With TASK, we obtain for a Si vacancy near the interface of HfSiO4 on Si(001) (4.6 Å into the Si from interface 1, the upper (001) face of Si against HfSiO4, at a site bonded to 4 Si) (remark: one site in one model; one charge is only metastable; a nearby site is lower; a lower state of another sort isn't counted; not converged with the cell's size; the same calculation in HSE06 missed its lab check) a transition level above valence band of Si (+2/+1) of -0.37 eV and a transition level above valence band of Si (+1/0) of -0.19 eV.

Calculations on an indium–calcium defect pair (In_{Ga}–Ca_{Ga}) in beta-Ga2O3 in C2/m (charge 0, spin 1/2, on the Ga site with 6 O at a mean 2.00 Å and the Ga site with 6 O at a mean 2.00 Å, about C1 symmetry, nucleus: In with 6 O at 2.08 to 2.21 Å, part of the defect, 5.03 Å from the atom with the most spin) with PBEsol on HSE06 geometries (remark: the isotropic part lacks core polarization) yield an isotropic ¹¹⁵In hyperfine coupling a of -6.00 MHz and an axial ¹¹⁵In hyperfine coupling b (A∥ = a + 2b) of 0.28 MHz.

Calculations on aqueous [WO3(C6H5O3)(OH)]²⁻ (octahedral, singlet, ligand bound by 1 carbonyl O and 1 phenolic O; ligand, in any protonation state: maltolate) with ωB97M-V/SMD//B3LYP-D4 with 12 explicit outer waters yield a total intrinsic atomic orbital charge on the outer waters of -0.69 e.

With r2SCAN+rVV10//rev-vdW-DF2, we obtain for the reaction Ti(N(CH3)2)2Cl2* → Ti(CH3NCH2)(N(CH3)2)Cl2* + H* on Si-terminated C54-TiSi2(111) precovered with 8.8 Cl per nm² (slab cell with a surface area of 1.36 nm²) (remark: the same calculation in rev-vdW-DF2 missed its lab check on clean surfaces' barriers; the barrier may be too high, as the path starts above the reactants' lowest state; the surface itself rearranges; counts from the reactant's rearranged layer; the top may be too high, as its layer is in a higher form than the reactant's; the search may have missed a lower arrangement of the layer; may include a further rebuilding of the surface; it binds differently on the clean surface) an energy of the transition state less that on the clean surface, both relative to the gas of 1.67 eV.

Calculations on the splitting of surface-bound RuF5 into adsorbed RuF4 and one fluorine adatom on the aluminum-terminated (100) face of RuAl precovered with 14.9 hydrogen atoms per square nanometer (slab cell with a surface area of 1.07 nm²) with harmonic transition-state theory on optB88-vdW//rev-vdW-DF2 (remark: the same calculation in rev-vdW-DF2 missed its lab check on clean surfaces' barriers; the layer rearranges into a higher form than its reference, and a lower one may exist; any barrier to entering the layer is left out; may be too fast, as any rise to the separated fragments isn't counted) yield a log10 of the reaction probability per collision from the gas (300 °C, if the layer doesn't block it) of 0.0.

Calculations on the reaction AlMe3 → AlMe2* + Me* (dissociative adsorption) on clean anatase TiO2(101) (A_cell = 1.16 nm²) with r2SCAN+rVV10 (remark: charges from the smooth valence density) yield a Bader charge of the reacting Ti atom at the transition state of 2.27 e, a Bader charge of the reacting O atom at the transition state of -1.38 e, a Bader charge of the reacting Al atom at the transition state of 2.31 e and a Bader charge of the reacting C atom at the transition state of -0.40 e.

With PBEsol ΔSCF on HSE06+D3(BJ) geometries, we obtain for a Mo atom (bonded to 5 S at 2.36 to 2.40 Å and 1 Cl at 2.81 Å; bonded to the added Cl; 3.0 Å into the monolayer MoS2 from the other interface) at Cl on S's site with added H (charge 0; spin moment 2 μB; 0.5 Å into the monolayer MoS2 from the interface) in a stack of monolayer MoS2 capped with amorphous HfO2 (remark: atoms' shifts narrowly missed their lab check; one small model of the interface; the mean of any spin-split line) a core-level Mo 3d binding-energy shift (relative to the mean line inside the monolayer MoS2 without the defect) of -0.71 eV.

Calculations on the water-solvated [Al(C10H13N2O8)(H2O)] complex (octahedral, singlet, ligand bound by 2 amine N and 3 carboxyl O, protonated at carboxyl O; ligand, in any protonation state: ethylenediaminetetraacetate) with B3LYP-D4/C-PCM with 12 explicit outer waters yield a mean bond length from Al to the ligand's carboxyl O of 1.878 Å, a mean bond length from Al to the ligand's amine N of 2.115 Å, a mean bond length from Al to water of 1.842 Å, a number of hydrogen bonds donated to the outer waters of 2 and a number of hydrogen bonds accepted from the outer waters of 6.